| formula | symmetry | system | functional | remark | result |
|---|---|---|---|---|---|
| Mg3ZnAl3Ge2 | P-62m | - | DFT (PBEsol) | - | resistivity at 300 K 21.9 μΩ cm |
| La3Zn2Ge | P4/mmm | - | optB88-vdW | - | density of states within about 0.2 eV of the Fermi level 1.043 states/eV per atom |
| K3LuBr6 | R3 | - | DFT (PBEsol) | without LO-TO splitting | highest zone-center phonon frequency 165 cm⁻¹ |
| Cr4C5 | I4/m | - | DFT (PBEsol) | - | density of states within about 0.2 eV of the Fermi level 0.787 states/eV per atom; shear modulus (Hill average) 88.68 GPa; Young's modulus (Hill average) 241.5 GPa; elastic constant C11 380.8 GPa; elastic constant C12 313.0 GPa; elastic constant C13 151.0 GPa |
| ScCuAg | I4mm | - | BEEF-vdW | - | formation energy -0.23 eV per atom |
| CdHg2SnTe4 | I-4 | - | vdW-DF-cx | - | calculated band gap 0.17 eV |
| KBaAs | P63/mmc | - | GW (G₀W₀@HSE06) | - | calculated band gap 1.45 eV |
| Be6S5O | P31m | ε_biax = -0.8% in the (0001) plane | PBEsol+D3(BJ) | - | static dielectric constant 7.7 |
| ZrMoN | Pmn21 | on the lattice of TiMoN | HISS | - | calculated band gap 0.00 eV |
| CuInSi2O6 | R32 | - | HISS | doubtful | calculated band gap 2.61 eV |
| ZnGaPS | R3m | - | HSE06+BSE | - | refractive index at 589 nm with excitons 3.059 |
| AgIn | Pmma | - | DFT (PBEsol) | - | electron-phonon coupling constant λ 0.475; electrons' mean free path at 300 K 10.44 nm |
| MgTaRh2 | P4/mmm | - | PET-OMat-S (machine-learned potential) | - | formation energy -0.58 eV per atom |
| FrRb2TaO4 | I-42m | - | DFT (PBEsol) | - | volume 23.4 Å³ per atom |
| wurtzite CdS | - | under uniaxial strain of +3% in the [0001] direction, other dimensions fixed | PET-OMAD-S (machine-learned potential) | - | energy relative to the unstrained cell 6.335 meV/atom; uniaxial stress, positive in tension 2.728 GPa |
| InGaAlN3 | P3m1 | under uniaxial strain of +1% in the [0001] direction | DFT (PBEsol) | - | calculated smallest direct gap 0.735 eV |